DFT results

Task: estimate the HSE06 result for the (001) Bi4Hf5 surface in I4/m (5.7 Å film) (remark: doubtful: it includes the strain energy of another functional's geometry).
Answer: specific surface energy 1.14 J m-2

Q: What does r2SCAN+SOC give for the (100) Cu8Ge surface in I4/mmm (15.3 Å film) (remark: doubtful: it includes the strain energy of another functional's geometry)?
A: The specific surface energy is 1.61 J m-2.

Q: What does MACE-MPA-0 (machine-learned potential) give for the (110) InNb3 surface in P4/mmm (9.6 Å film)?
A: The specific surface energy is 1.57 J m-2.

Q: What does PET-MAD-S 1.6 (machine-learned potential) give for the (101) Au4BaPd2 surface in I4/mmm (12.9 Å film)?
A: The specific surface energy is 1.01 J m-2.

Q: What does HSE06 give for the (100) FLaPRh surface in P4/nmm (3.9 Å film) (remark: doubtful: it includes the strain energy of another functional's geometry)?
A: The specific surface energy is 0.95 J m-2.

Task: estimate the r2SCAN result for the (100) CoRuSi2 surface in P21 (9.1 Å film) (remark: doubtful: it includes the strain energy of another functional's geometry).
Answer: specific surface energy 2.69 J m-2

Q: What does HSE06 give for the (101) MoTa4V surface in P4/mmm (12.1 Å film) (remark: doubtful: it includes the strain energy of another functional's geometry)?
A: The specific surface energy is 3.07 J m-2.

Q: What does r2SCAN give for the (100) surface of In2AlSb3 in Pmmn (5.0 Å film) (remark: doubtful: it includes the strain energy of another functional's geometry)?
A: The specific surface energy is 0.27 J m-2.

Q: What does HSE06 give for the (110) surface of Fe5Co2Pt2Ni in P4mm (3.8 Å film) (remark: doubtful: it includes the strain energy of another functional's geometry)?
A: The specific surface energy is 2.15 J m-2.

Task: estimate the r2SCAN result for the (010) Cu2F6La surface in C2/m (4.1 Å film).
Answer: specific surface energy 0.39 J m-2

Task: estimate the MACE-MPA-0 (machine-learned potential) result for the (11-20) BiIn2NiPd surface in P3m1 (4.5 Å film).
Answer: specific surface energy 0.53 J m-2

Task: estimate the HSE06 result for the (100) NbNi2Pt6 surface in C2/m (22.0 Å film) (remark: doubtful: it includes the strain energy of another functional's geometry).
Answer: specific surface energy 1.86 J m-2